First-principles data

| compound | system | functional | remark | result |
|---|---|---|---|---|
| hydrogenated amorphous silicon carbonitride (SiCN:H) with 39% H (modelled as Si36N22C28H54) | reaction Si-C + HBr → Si-Br + H-C of one molecule with one Si-C bond, at one 1.87 Å bond picked as typical, with the attacked Si bonded to 1 N and 3 C, and the leaving C to 2 H and 2 Si at angles of 105°, 113° and 117° to the bond | rev-vdW-DF2 on r2SCAN+rVV10 geometries | barely checked against measurements; the glass is a bond-switching model; other bonds change too; probably about 0.2 eV too low, to judge by coupled cluster on molecules; the highest of 2 saddles | transition-state energy relative to the gas-phase molecule and pristine glass 1.89 eV; activation barrier ΔE‡ referenced to the molecule's most stable precursor state at the bond 2.33 eV |
| Cl-covered Si(110) | reaction SiH2(g) + Cl* → SiH2Cl* (insertion in a surface bond) at a surface Si atom, slab model with a 1.25 nm² lateral cell | r2SCAN+rVV10 | not checked against measurements; a structure isn't fully relaxed; includes the strain of a crowded layer | saddle-point energy relative to the separated reactants -0.05 eV |